{"formula": "SiO₂(0001) (α-quartz) with a surface hydroxyl density of 9.7 nm⁻² in the form of geminal silanols", "case": "etch step (*O)SiF3 + HCl(g) → *OH + SiClF3(g) (HCl breaking the last Si-O back bond; once the site has reacted with 1 HF), A = 1.44 nm² per surface cell", "xc": "transition-state theory on ωB97M-V//r²SCAN+rVV10 with a CCSD(T) cluster correction", "remark": "r2SCAN+rVV10 missed its lab check on barriers", "log10 of the gas-surface reaction rate per open site in s⁻¹ at 1 Torr and 25 °C, gas phase as the initial state": -24.8, "log10 of the gas-surface reaction rate per open site in s⁻¹ at 1 Torr and 250 °C, gas phase as the initial state": -13.3, "log10 of the gas-surface reaction rate per open site in s⁻¹ at 1 Torr and 600 °C, gas phase as the initial state": -7.1, "log10(k/s⁻¹) from the adsorbed state at 25 °C": -17.3, "log10(k/s⁻¹) from the adsorbed state at 250 °C": -4.7}
{"formula": "HfCl3 adsorbed on Si-terminated HfSi(210) (axes b < c < a)", "xc": "detailed balance with unit sticking on rev-vdW-DF2", "remark": "this method missed its lab check on binding energies", "log10(k_d/s⁻¹) for desorption at 200 °C": -22.4, "log10(k_d/s⁻¹) for desorption at 300 °C": -15.5, "log10(k_d/s⁻¹) for desorption at 400 °C": -10.6}
{"formula": "the reaction RuCl2(CO)3* + SiH3* → RuCl(CO)3* + SiH3Cl* on Ru/Si-terminated CsCl-type RuSi(110)", "xc": "optB88-vdW//rev-vdW-DF2", "remark": "the same calculation in rev-vdW-DF2 missed its lab check; a lower path, on which other bonds change too, may exist; a much lower path may exist", "ΔE‡ from the separately adsorbed reactants [eV]": 1.57}
{"formula": "NH₃* dissociation to NH₂* + H* on NH/Ru(0001) with 5.9 NH species/nm²", "case": "lateral cell area: 1.02 nm²", "xc": "harmonic transition-state theory on r²SCAN+rVV10//rev-vdW-DF2", "remark": "the same calculation in rev-vdW-DF2 missed its lab check on clean surfaces' barriers; any barrier to entering the layer is left out", "log10 of the reactive sticking coefficient at 300 °C, neglecting site blocking by the layer": -3.2}
{"formula": "peroxy linkage formed by self-trapped holes (charge state +2) in an amorphous oxide of Ga and Zn in the atomic ratio 1:1", "case": "on atoms within a few Å of an O site at the VBM, initial O–Zn bond lengths 1.90, 1.91 and 1.93 Å", "xc": "HISS", "remark": "a learned potential made the glass; not checked against measurements, and a related check on crystals missed; one site in one model", "E_CBM - E(0/2+) [eV]": 2.66, "E(0/2+) - E_VBM [eV]": 1.26}
{"formula": "second intermediate in the aqueous cleavage of the In-O bond of In(OH)2(H2O)-OZn(OH)(H2O)2 (a cluster model of an oxide of In, Ga, Zn or Sn, such as IGZO or ITO) by HF with H3O⁺", "case": "3 further explicit waters, etchant at 1 mol/L, its parts already together, a path on which the metal first binds the new group; at this point: with the bond whole and a new group other than water on the metal", "xc": "ωB97M-V/SMD//B3LYP-D4", "WBI(In–O_leaving)": 0.24, "IAO partial charge of the central In [e]": 1.64, "intrinsic atomic orbital (IAO) charge of the departing oxygen [e]": -0.78, "Wiberg bond index of the newly formed In–F bond": 0.46}
{"formula": "gas-phase reaction Zr(OtBu)4 + NH3 → Zr(NH2)(OtBu)3 + tBuOH", "xc": "transition-state theory on ωB97M(2)//PBE0-D3(BJ)", "remark": "not checked against measurements; the saddle lies below the separated products; the barrier from the reactants' complex may be much higher", "log10(k′/s⁻¹), with k′ the pseudo-first-order rate constant at 100 Pa co-reactant and 200 °C": -4.9, "log10(k′/s⁻¹), with k′ the pseudo-first-order rate constant at 100 Pa co-reactant and 300 °C": -4.1, "log10(k′/s⁻¹), with k′ the pseudo-first-order rate constant at 100 Pa co-reactant and 400 °C": -3.5}
{"formula": "H-terminated Si(100)-(2×1) (one H per dimer atom)", "case": "band of the C-C stretch of CH3 bonded to C (mixed with the wag of CH2 bonded to C and Si; one mode per cell) at the reacting site after the step Si-H* + Si(nPr)Cl3 → Si-Si(nPr)Cl2* + HCl, A_cell = 1.2 nm²", "xc": "DFT (PBEsol)", "remark": "not checked against measurements; the product may have lower forms", "absolute IR intensity A per cell (E-field perpendicular to the surface) [km/mol]": 0.0}
{"formula": "fluorinated monoclinic HfO2(-111), with 18.3 F per nm²", "case": "C atom (bonded to 2 C and N) of intact adsorbed aniline, coverage 0.76 per nm²", "xc": "PBEsol ΔSCF on r²SCAN+rVV10 geometries", "remark": "not checked against measurements; the surface is metastable, as it has a lower form; a bond of the surface opens", "binding-energy shift ΔE_b of the C 1s photoemission peak from that of C bound to N and 2 C in gaseous benzenamine [eV]": 0.72}
{"formula": "clean AlN(10-10) surface after uptake of 8.6 F atoms/nm²", "case": "reaction HF(g) → F(surface) + 1/2 H2(g), A = 0.93 nm² per surface cell", "xc": "r²SCAN+rVV10", "remark": "not checked against measurements; a rebuilt layer, which a real surface needn't reach", "coverage-averaged reaction energy, 0 → this coverage [eV]": -1.53}
{"formula": "amorphous multicomponent oxide with In, Ga and Zn cations in a mole ratio of 4:1:1", "case": "O atom (bonded to 3 In; to 4 In without the defect; 3.25 Å from the defect) at an O vacancy holding two H (charge +2; as one H on metal and a hydroxyl; the missing O was bonded to 4 In; nearest metals In at 2.1 Å, In at 2.2 Å, In at 2.3 Å, In at 2.7 Å and In at 3.6 Å)", "xc": "r2SCAN meta-GGA", "remark": "such values missed their lab check; a learned potential made the glass; includes a lasting rearrangement of the glass", "¹⁷O C_Q [MHz]": 4.46, "EFG tensor asymmetry": 0.47}
{"formula": "bare (110) face of molybdenum", "case": "MoO2Cl2 adsorbed on a full inhibitor layer of butanal (bound by butanal → C4H7O* + ½ H2; 5.9 per nm²), less one molecule per cell,, A = 1.54 nm², P = 10 Pa", "xc": "transition-state theory on rev-vdW-DF2//r²SCAN+rVV10", "remark": "not checked against measurements; the adsorbed precursor is ionized, so this holds only at about one per cell; with estimated vibrations", "log10 of the equilibrium fractional coverage by the intact molecule at 400 °C, ignoring reactions": -8.6}
{"formula": "bare bixbyite In2O3(111)", "case": "reaction HfCl4 → HfCl3* + Cl* (dissociative adsorption), lateral cell area of 1.78 nm²", "xc": "r²SCAN+rVV10", "remark": "other bonds change too", "ΔE_ZPE for the forward barrier, measured from the beginning of the path [eV]": 0.00, "zero-point vibrational energy (ZPVE) correction to the TS energy, relative to the separated reactants [eV]": 0.02, "change in zero-point energy on adsorption, before reaction [eV]": 0.02, "zero-point vibrational contribution to the energy of reaction, with the separated reactants as the zero of energy and the product as the final state [eV]": 0.02}
{"formula": "amorphous Al2O3 with 7.2 OH per nm²", "case": "reaction O-H* + Hf(NMe2)4 → O-Hf(NMe2)3* + HNMe2 (Hf(NMe2)4 = tetrakis(dimethylamido)hafnium) at a full inhibitor layer of aniline (bound by aniline + OH* → C6H6N* + H2O; 4.5 per nm²), less one molecule per cell,, 1.11 nm² cell, gas at 10 Pa", "xc": "transition-state theory on r²SCAN+rVV10", "remark": "not checked against measurements; from a constrained structure, not a true saddle; one patch of a glass that a learned potential made; the slab has a lower form; with estimated vibrations", "log10(ν / s⁻¹) of the reaction out of the adsorbed state at 250 °C": 8.9, "log10 of the forward rate constant from the adsorbed state (s⁻¹) at 250 °C": -32.0}
{"formula": "pristine NiSi(010) in the Pnma setting with b as the smallest lattice parameter", "case": "Cl atom (bonded to Si of the surface; Cl-surface Si 2.12 Å) of reacted GeCl4 (split into Cl3Ge (on Ni and Si) and Cl (on Si)), coverage = 0.89/nm2", "xc": "RPBE ΔSCF on r²SCAN+rVV10 geometries", "remark": "not checked against measurements; the thin slab distorts; the surface is metastable, as it has a lower form; other products may be lower", "Cl 2p3/2 XPS chemical shift referenced to Cl bonded to Ge in the free GeCl₄ molecule after addition of the adsorbate-free surface's work function [eV]": -3.23}
{"formula": "Zn diffusion in fcc Cu (bulk)", "xc": "r2SCAN meta-GGA", "remark": "this method missed its lab check", "Q_d, including any defect formation [eV]": 1.91}
{"formula": "aqueous conversion of [CoF2(OH)(H2O)3] (octahedral, singlet) to [CoF2(OH)(H2O)2] (trigonal bipyramidal, quintet)", "case": "any H2O consumed or released counted as liquid water", "xc": "PBE0-D3(BJ)/SMD//B3LYP-D4 with no outer waters", "remark": "not checked against measurements; a closed shell was kept, though an open one is lower", "standard Gibbs energy change at 25 °C [kJ mol⁻¹]": -50.7}
{"formula": "Bi interstitial in hydrogenated amorphous silicon carbonitride (a-SiCN:H, 39 at.% H)", "case": "charge state +1, E_F at midgap, averaged over the lowest-energy site of each cell", "xc": "r2SCAN meta-GGA", "remark": "not checked against measurements; the glass is a bond-switching model; the glass settled further in some cells", "solution energy relative to bulk Bi [eV]": 2.68, "insertion energy relative to an isolated Bi atom [eV]": 0.40}
{"formula": "atomic H adsorbed on bare Ti(0001)", "case": "coverage 0.84 per nm²", "xc": "r²SCAN+rVV10", "remark": "the slab's magnetism is unchecked; the slab's magnetism is probably much exaggerated", "adsorbate-induced work-function shift, Δφ [eV]": 0.02, "absolute net spin population of the adsorbate from Hirshfeld analysis [μB]": 0.06}
{"formula": "atomic F adsorbed on fluorinated MgO(111), with 13.1 bridging F per nm²", "case": "coverage 1.09 per nm²", "xc": "r²SCAN+rVV10", "remark": "not checked against measurements; the gap nearly closes, so it's sensitive to the cell and method; a bond of the surface opens", "electronic adsorption energy ΔE_ads, exothermic negative [eV]": -0.63, "adsorption energy referenced to half a gas-phase F₂ molecule [eV]": 0.23}
{"formula": "SiClF₂* -> SiClF* + F* on PtSi(011) with Si termination, in the b < a < c setting", "xc": "harmonic transition-state theory on rev-vdW-DF2", "remark": "this method missed its lab check on barriers", "decadic logarithm of the forward rate coefficient in s⁻¹ at 200 °C": 6.1, "decadic logarithm of the forward rate coefficient in s⁻¹ at 300 °C": 7.3, "decadic logarithm of the forward rate coefficient in s⁻¹ at 400 °C": 8.0, "300 °C reverse rate constant per site at unit coverages, log10(k/s⁻¹)": 5.5}
{"formula": "bare amorphous InGaZnO₄ substrate", "case": "surface In atom (bonded to 4 O, and to O of the adsorbate; 1.2 Å below the adsorbate-free surface's top heavy atom) beside reacted hexafluoroacetylacetone (enol) (split into C5HF6O2 (on In and Zn) and H (on O)), coverage = 0.86/nm2", "xc": "r²SCAN on r²SCAN+rVV10 geometries", "remark": "one small patch, and a learned potential made the glass; other products may be lower", "ground-state q_Bader(In) [e]": 1.90, "In Bader charge (core-hole state, incl. hole charge) [e]": 2.34}
{"formula": "gas-phase dissociative electron attachment e⁻ + OiPr → iPr⁻ + O", "case": "parent molecule: isopropoxyl radical", "xc": "PBE0-D3(BJ)//ωB97X-D3(BJ)", "remark": "not checked against measurements", "thermochemical reaction threshold ΔE(0 K) [eV]": 4.30}
{"formula": "interstitial H near the interface of SiO2 on Si0.5Ge0.5(001) strained to Si", "case": "0.4 Å into the amorphous SiO2 from interface 1, bonded to 1 Si at charge +1, bonded to 1 Si at charge -1", "xc": "TASK", "remark": "one site in one model; includes a wider rearrangement of the stack; the same calculation in HSE06 missed its lab check", "Fermi level position above the Si₀.₅Ge₀.₅ VBM where the stable charge state changes between +1 and -1 [eV]": 0.36}
{"formula": "oxygen vacancy near the a-Al₂O₃/a-InGaZnO₄ interface", "case": "6.4 Å into the amorphous InGaZnO4 from interface 1, total charge 0, reaction: the O vacancy + H2 → 2 H on its cations", "xc": "RPBE + transition-state theory with a kT/h prefactor", "remark": "one path at one site in one model; an end point may not be fully relaxed; more than one step, with one saddle converged; the path dips below its end; not checked against measurements", "zero-point-corrected log10 of the reverse reaction rate in s⁻¹ at 125 °C": 6.7, "zero-point-corrected log10 of the reverse reaction rate in s⁻¹ at 400 °C": 9.5}
{"formula": "gas-phase ion-pair formation e⁻ + Al(CH2tBu)Cl2 → Al(CH2tBu)Cl⁺ + Cl⁻ + e⁻", "xc": "ωB97M-V//ωB97X-D3(BJ)", "remark": "not checked against measurements", "thermochemical reaction threshold ΔE(0 K) [eV]": 7.85}
{"formula": "oxidative attack of H₂O₂ on the Ge–Si bond of the Ge(OH)₂F–SiH₃ cluster model of SiGe in water", "case": "3 more waters included explicitly, 1 mol dm⁻³ etchant, oxidation proceeds stepwise", "xc": "ωB97M-V/C-PCM//B3LYP-D4", "remark": "this method missed its lab check; ωB97M-V's barriers for Ge and SiGe are far above those from measured etch rates", "ΔG‡ at 25 °C (maximum rise in G from the reactants or any prior minimum) [kJ mol⁻¹]": 97.0, "log10 of the per-bond transition state theory rate in s⁻¹ at 25 °C in 1 M etchant": -4.2}
{"formula": "gaseous MoEtCl3⁻", "case": "quartet, anion of: trichloro(ethyl)molybdenum", "xc": "ωB97X-D3(BJ)", "E_ZPE [eV]": 1.831}
{"formula": "additional copper atom in the amorphous Ru₅₀Zr₅₀ matrix", "case": "starting positions at the largest voids, after relaxation, mean over sites", "xc": "r2SCAN meta-GGA", "remark": "a learned potential made the glass", "net Bader charge on Cu at the saddle point of the lowest-barrier jump [e]": -0.73, "QTAIM atomic volume of Cu at the saddle point of the hop with the smallest migration barrier [Å^3]": 16.2, "magnetic moment of Cu at the easiest hop's saddle [μB]": 0.0, "nearest-neighbor distance of Cu at the saddle point of the lowest-barrier hop [Å]": 2.48}
{"formula": "reaction Co(cyclo[C(CHCH3)CHCHCHCH])(EtCp)* → Co(EtCp)* + cyclo[C(CHCH3)CHCHCHCH]* on Co(0001)", "xc": "optB88-vdW//rev-vdW-DF2", "remark": "this method puts whole depositions too far uphill", "surface reaction energy ΔE, each adsorbate in its own cell [eV]": -0.96}
{"formula": "Al(C₂H₅) adsorbed on the Al/Rh termination of RhAl(110)", "xc": "r²SCAN+rVV10//rev-vdW-DF2", "remark": "the same calculation in rev-vdW-DF2 missed its lab check", "ΔE_f (vs. Al(s), CH₄(g), H₂(g)) [eV]": -0.17}
{"formula": "SiGe oxide etching by OH⁻(aq) (cluster Ge(OH)₃-OSiH₃, Ge-O bond broken)", "case": "1 M etchant, 3 more waters treated explicitly, associative channel, distinct from the lowest-lying path found", "xc": "ωB97M-V/SMD//B3LYP-D4", "remark": "this method missed its lab check", "ΔG‡ at 25 °C (maximum rise in G from the reactants or any prior minimum) [kJ mol⁻¹]": 34.1}